DFT results

According to RPBE on rescaled r2SCAN geometries, the I_i defect in hexagonal TaN (P-62m) (lowest-energy site, I referenced to gas-phase I2) (remark: not checked against measurements; the small cell strains the interstitial, raising its energy) has a solution energy (without zero-point energy) of 12.31 eV and a solution energy (with zero-point energy from r2SCAN) of 12.35 eV.

According to PBEsol on r2SCAN geometries, the Cr_Si defect in orthorhombic IrSi (Pnma) (chemical-potential range limited by precipitation of the pure elements or by vacancies forming spontaneously, without other compounds as competing phases) (remark: not checked against measurements) has a solution energy (Ir-rich, Cr from bulk Cr) of 1.35 eV and a solution energy (Si-rich, Cr from bulk Cr) of 2.81 eV.

At the DFT-r2SCAN level, one Cl atom captured by the Pd monovacancy in hexagonal Pd2Si (P-62m) (of the inequivalent Pd sites the lowest, Cl surrounded by 6 Pd and 5 Si, displaced host Si, vacancy formation counted, Cl obtained from HCl with evolution of H2, pure palladium as reference for the removed Pd) (remark: not checked against measurements) shows a solution energy (without zero-point energy) of 3.35 eV and a solution energy (with zero-point energy) of 3.33 eV.

According to PBEsol on r2SCAN geometries, Bi interstitial in a-Ti35Al15N50 (initially placed in the largest voids and relaxed, averaged over sites) (remark: not checked against measurements; a learned potential made the glass; the glass settled further at some sites) has a solution energy (against bulk Bi) of 1.60 eV.

According to PBEsol on r2SCAN geometries, Hf on Mo's site in MoC (P-6m2) (rich limits set by the pure elements or spontaneous vacancies, ignoring other compounds) (remark: not checked against measurements) has a solution energy (Mo-rich, Hf from bulk Hf) of 0.66 eV and a solution energy (C-rich, Hf from bulk Hf) of 0.21 eV.

At the PBE0-D3(BJ) on r2SCAN+rVV10 geometries level, one N2 molecule in hydrogenated silicon-rich silicon nitride (SRN, a-SiN:H, H atomic fraction 13%) represented by Si52N56H16 (site of lowest insertion energy in one supercell, nearest atom of the unperturbed glass 2.39 Å from its center, tightest contact N–H 2.32 Å) (remark: not checked against measurements; the glass is a bond-switching model; for the intact gas, which may also react with the glass) shows a solution energy (from the free gas, negative if bound) of -0.04 eV.

At the DFT-r2SCAN level, the He_i defect in cubic Pt (Fm-3m) (most favorable site, He coordination: 2 Pt, reference state: He(g)) (remark: not checked against measurements; run without spin, though r2SCAN would give the crystal moments) shows a solution energy (without zero-point energy) of 5.00 eV and a solution energy (with zero-point energy) of 5.11 eV.

At the PBEsol on r2SCAN geometries level, Ga on Os's site in OsAl (Pm-3m) (rich limits set by the pure elements or spontaneous vacancies, ignoring other compounds) (remark: not checked against measurements) shows a solution energy (Os-rich, Ga from bulk Ga) of 0.36 eV and a solution energy (Al-rich, Ga from bulk Ga) of -0.35 eV.